DFT results

[PBE+D3(BJ)] beta-cristobalite silicon dioxide [I-42d]: ΔHf = -2.79 eV atom⁻¹ [experiment: SiO2 (alpha quartz, P3121): formation enthalpy = -910.94 kJ/mol]
[rSCAN] β-NaFeO2-type LGSe (remark: doubtful: it includes the strain energy of another functional's geometry): ΔHf = -1.06 eV atom⁻¹
[PET-OMat-S+D3(BJ) (machine-learned potential)] Ti3Si3N8 [R-3m]: ΔHf = -1.16 eV atom⁻¹
[PBE+D3] ilmenite cadmium metastannate (remark: doubtful: it includes the strain energy of another functional's geometry): ΔHf = -1.42 eV atom⁻¹
[r²SCAN] HfWTi2Si4 [Pm]: ΔHf = -0.58 eV atom⁻¹
[MACE-MPA-0 (machine-learned potential)] Fe2PtCo9 intermetallic [P4/mmm]: ΔHf = 0.01 eV atom⁻¹
[r²SCAN] TiNbNi2Si4 (titanium niobium nickel silicide) [P2/m] (remark: doubtful: it includes the strain energy of another functional's geometry): ΔHf = -0.43 eV atom⁻¹
[LDA] orthorhombic lanthanum tantalate (remark: doubtful: it includes the strain energy of another functional's geometry): ΔHf = -3.61 eV atom⁻¹
[LDA] Zr2Al intermetallic [I4/mcm] (remark: doubtful: it includes the strain energy of another functional's geometry): ΔHf = -0.31 eV atom⁻¹
[PET-MAD-S 1.6 (machine-learned potential)] WTe2 (tungsten telluride) [Pa-3] (remark: doubtful: it includes the strain energy of another functional's geometry): ΔHf = 0.37 eV atom⁻¹ [experiment: WTe2 (Pmn21): formation enthalpy = -38 kJ/mol (single crystal, 298.15 K, fluorine combustion calorimetry)]
[r2SCAN+D3(BJ)] LuYAl2O6 (lutetium yttrium aluminum oxide) [Imm2]: ΔHf = -3.65 eV atom⁻¹
[PET-OMAD-S (machine-learned potential)] In2Sb2SeTe5, two-dimensional (2D) nanosheet: ΔHf = -0.20 eV atom⁻¹